Computed values

Crystal	Space group	System	Functional	Remark	Substitutional energy [eV]
Mo7CrN8	P3m1	In substituting for Mo (site 3 of 3), 1 in 14	hybrid DFT (HSE06)	doubtful: it includes the strain energy of another functional's geometry	2.1